First-principles data

VMoNi$_4$ (C2/m, #12) / r²SCAN / average V Bader charge 1.05 e / average Mo Bader charge 0.52 e / average Ni Bader charge -0.39 e
LaFe2Ga2C (P4/mmm) / r²SCAN / average La Bader charge 1.44 e / average Fe Bader charge 0.33 e / average Ga Bader charge -0.39 e / average C Bader charge -1.31 e
Fe$_2$Ni (P-3m1, #164) / r²SCAN / average Fe Bader charge 0.12 e / average Ni Bader charge -0.23 e
Cd$_4$BeS$_5$ (I-4, #82) / r²SCAN / average Cd Bader charge 0.93 e / average Be Bader charge 1.68 e / average S Bader charge -1.08 e
C₂₀H₁₅AuN₂Sn (C2/c, #15) / r2SCAN+rVV10 / average N Bader charge -1.49 e / average H Bader charge 0.05 e / average Au Bader charge 0.34 e / average Sn Bader charge 1.86 e / average C Bader charge 0.00 e
murdochite-type Ni6MnO8 (Fm-3m) / r2SCAN+U / average Ni Bader charge 1.31 e / average Mn Bader charge 1.97 e / average O Bader charge -1.23 e
YCrTiO$_5$ (Pbam, #55) / r2SCAN+U / average Y Bader charge 2.29 e / average Cr Bader charge 1.87 e / average Ti Bader charge 2.33 e / average O Bader charge -1.30 e
Ni6In2C (Fm-3m) / r²SCAN / average Ni Bader charge -0.03 e / average In Bader charge 0.55 e / average C Bader charge -0.93 e
Nb$_2$S$_9$ (P-1, #2) / r2SCAN+rVV10 / average Nb Bader charge 1.70 e / average S Bader charge -0.38 e
Ba$_2$AgIn (P2$_1$/m, #11) / r²SCAN / average Ba Bader charge 1.12 e / average Ag Bader charge -1.02 e / average In Bader charge -1.21 e
Sr$_3$Rh$_4$Ge$_4$ (I-43m, #217) / r²SCAN / average Sr Bader charge 1.37 e / average Rh Bader charge -0.79 e / average Ge Bader charge -0.24 e
V$_2$RuRh$_3$ (P2/m, #10) / r²SCAN / average V Bader charge 1.09 e / average Ru Bader charge -0.09 e / average Rh Bader charge -0.70 e